Formula; Space group; Case; Method; Remark; A_iso(¹⁷⁷Hf) [MHz]; ¹⁷⁷Hf anisotropic hyperfine parameter b (A∥ = a + 2b) [MHz]
monoclinic HfO2; No. 14; Nb_{Hf}-Sn_{Hf} pair, charge -2, spin 1/2, about C1 symmetry, nucleus: Hf with 7 O at 2.04 to 2.25 Å, 3.54 Å from the atom with the most spin; r2SCAN on HSE06 geometries; "hardly checked against measurements for such a metal; the isotropic part lacks core polarization"; 5.74; 0.25